Simulation summary

Ba2ZrPbO6 in P4/mmm by PBEsol => conduction-band effective mass 0.21 m0
cubic strontium titanate in Pm-3m by PBEsol => lowest Γ-point phonon frequency excluding acoustic modes (imaginary reported as negative) -69.99 1/cm, ⟨ε∞⟩ 6.378, isotropically averaged refractive index n(λ → ∞) 2.526, double refraction (ne − no) 0.000; vs experiment: electronic permittivity 6.1 (refractive index squared), refractive index 2.49; SrTiO3 (phase not stated): size of the birefringence 0.001 (single crystal, 99% 18O-substituted, ferroelectric, approximate low-temperature maximum, zero field, rotating analyzer)
Mo2SSeTe2 in P3m1, -1% biaxial strain in the (0001) plane by r2SCAN+rVV10 => lattice parameter a 3.350 Å, length of lattice vector c 13.55 Å, theoretical density 7.034 g/cm^3, mean nearest-neighbor separation 2.585 Å, shortest Se nearest-neighbour distance 2.549 Å, d_max from Se to its first coordination shell 2.549 Å
Pb2TiVO6 in P4/mmm by SCAN => density of states N(E) averaged over approximately EF ± 0.2 eV 0.194 states/eV per atom, spin polarisation near the Fermi level 99.99 %, maximum atom-resolved spin moment 1.032 Bohr magnetons
Ce2Zn17 in R-3m by PBEsol => net magnetic moment μ 0.1 μB per atom
Hg3SeTe2 in P3m1 by PBE (remark: doubtful) => elastic stiffness constant C44 11.38 GPa, ν_VRH 0.350, longitudinal wave speed cL in a polycrystal 2.650 km s⁻¹, S-wave velocity of the polycrystalline material 1.272 km s⁻¹, θD from the mean sound velocity 130.3 K
Nb5Mn5Si6 in P31m by PET-OMat-S (machine-learned potential) (remark: without LO-TO splitting) => highest Γ-point phonon frequency 414 1/cm
Ba3W2O9 in R-3c, +1.5% shear strain between [1-100] and [0001] by LDA => mean nearest-neighbor separation 2.076 Å, shortest O nearest-neighbour distance 1.816 Å, d_max from O to its first coordination shell 2.072 Å
W2Te3S, sheet by PBEsol (remark: doubtful) => valence band maximum below the vacuum level 5.1 eV
InAlO3 in P63/mmc, +2% biaxial strain in the (10-10) plane, other dimensions held by PBE => mean nearest-neighbor separation 1.980 Å, shortest Al nearest-neighbour distance 1.906 Å, d_max from Al to its first coordination shell 1.938 Å
Sr3Fe2O5Br2 in I4/mmm, +0.75% uniaxial strain along [001] by PBE+D3(BJ) => average transverse strain -0.095 %
CdSbSnBr in Pmmn, -1.5% uniaxial strain along [010] by PBEsol => lattice parameter a 4.124 Å, b lattice parameter 4.188 Å, length of lattice vector c 12.61 Å, theoretical density 6.596 g/cm^3, mean nearest-neighbor separation 3.026 Å, shortest Cd nearest-neighbour distance 2.941 Å